{"compound": "Si–H bond cleavage in SiF3-H by F⁻ in aqueous solution", "system": "3 further explicit waters, etchant at 1 mol/L, associative path", "method": "PBE0-D3(BJ)/SMD//B3LYP-D4", "remark": "this method missed its lab check; the change with temperature is unreliable", "decadic logarithm of the Eyring–Polanyi rate per bond in s⁻¹ at 80 °C with etchant at 1 mol dm⁻³": 2.6}
{"compound": "bare Ru(0001)", "system": "reaction [CH3S]* + Hf(NMe2)4 → NMe2* + [CH3S]Hf(NMe2)3 (Hf(NMe2)4 = tetrakis(dimethylamido)hafnium) at a full inhibitor layer of methanethiol (bound by MeSH → CH3S* + ½ H2; 6.3 per nm²), 1.57 nm² cell", "method": "r2SCAN+rVV10", "Hf–S distance of the forming or breaking bond in the activated complex [Å]": 2.88, "Hf–N distance of the forming or breaking bond in the activated complex [Å]": 2.94, "N–Ru distance of the forming or breaking bond in the activated complex [Å]": 2.16}
{"compound": "gaseous NbH((CH3)3CN)(N(CH3)2)2", "method": "ωB97X-D3(BJ)", "μ [D]": 2.54}
{"compound": "an isolated pair of neutral K and Hf atoms", "system": "lowest electronic state found, relative to the separate atoms", "method": "scalar-relativistic Hartree-Fock", "remark": "not checked against measurements; lacks spin-orbit coupling, which matters here", "potential energy of interaction with the atoms 1 Å apart [eV]": 151.3, "potential energy of interaction with the atoms 1.1 Å apart [eV]": 102.0, "potential energy of interaction with the atoms 1.2 Å apart [eV]": 70.00, "potential energy of interaction with the atoms 1.3 Å apart [eV]": 49.21, "potential energy of interaction with the atoms 1.4 Å apart [eV]": 35.13, "potential energy of interaction with the atoms 1.5 Å apart [eV]": 25.18}
{"compound": "a shorted capacitor of wurtzite AlN (0001) between W(110) electrodes", "system": "8 cation planes thick, bcc W strained to fit the film, abrupt single-domain model, polarized from bottom to top, with one N moved from the film's outermost layer into the electrode at the bottom interface, one per 42 Å², neutral cell", "method": "PBEsol with a finer k-mesh on r2SCAN+rVV10 geometries", "remark": "not checked against measurements", "total-energy change for uptake of that nitrogen atom by the electrode [eV]": 2.95}
{"compound": "low-density amorphous InGaZnO4 (5.53 g/cm³)", "system": "Zn atom (bonded to 4 O at 1.94 to 2.02 Å), defect-free, quenched sample 4", "method": "DFT (r2SCAN)", "remark": "such values missed their lab check; a learned potential made the glass", "⁶⁷Zn NMR quadrupolar coupling parameter C_Q [MHz]": 19.1, "ηQ": 0.89}
{"compound": "the reaction C2H5* → CH3* + CH2* on Mo(110)", "method": "rev-vdW-DF2", "remark": "this method missed its lab check", "transition-state energy relative to the adsorbed reactant [eV]": 1.25}
{"compound": "4H-SiC", "system": "O_C-V_Si complex, on the hexagonal site of C and the quasi-cubic site of Si, net spin 1 μB at charge -1 and 0 μB at charge -2", "method": "DFT (r2SCAN)", "remark": "such energies were too low in their lab check", "vertical photoluminescence energy for electron capture at charge -1 [eV]": 0.28, "vertical photoionisation energy for electron release from charge state -2 [eV]": 0.92, "Eem for hole capture at q = -2 (vertical, if radiative) [eV]": 1.69, "vertical hole photoionization energy of the defect in charge state -1 [eV]": 2.33}
{"compound": "CoSi2", "space_group": "Fm-3m", "system": "freestanding 0.71-nm-thick (100)-oriented thin film, 5 atomic layers, both faces Si-terminated, with 7.1 O atoms/nm² adsorbed in an ordered layer on the top face", "method": "RPBE on rescaled r2SCAN geometries", "remark": "this method missed its lab check on elements' work functions", "average work function of the top and bottom surfaces [eV]": 4.98}
{"compound": "Sc3P", "space_group": "Pnma", "method": "rev-vdW-DF2", "remark": "not checked against measurements", "ΔGf at T = 200 °C (harmonic, reference states: solid Sc, black P) [eV per atom]": -0.837, "ΔGf at T = 300 °C (harmonic, reference states: solid Sc, black P) [eV per atom]": -0.834, "ΔGf at T = 400 °C (harmonic, reference states: solid Sc, black P) [eV per atom]": -0.832}
{"compound": "gaseous GeCl3(O2CH)⁺", "system": "doublet, cation of: trichloro(formato)germane", "method": "ωB97X-D3(BJ)", "vibrational zero-point energy [eV]": 0.771, "lowest harmonic frequency [cm-1]": 41, "max. harmonic vib. freq. [cm-1]": 3063}
{"compound": "amorphous In-Ga-Zn-O (In:Ga:Zn = 1:3:6)", "system": "O atom (bonded to 1 Ga and 2 Zn; 3.31 Å from the defect) at interstitial H (charge -1; as H on metal; nearest metals Ga at 1.6 Å, Zn at 2.1 Å, In at 2.7 Å, Zn at 3.2 Å and Ga at 3.3 Å)", "method": "DFT (r2SCAN)", "remark": "not checked against measurements; a learned potential made the glass; usually not the lowest form at this charge; includes a lasting rearrangement of the glass; without the cell's charged background, about 0.2 eV higher per unit of positive charge; with the core hole its sign may differ", "O 1s XPS binding energy shift (initial-state approximation) referenced to the mean of all O sites in the defect-free film [eV]": -0.39, "defect-induced initial-state shift in the O 1s binding energy of the same atom [eV]": -0.12}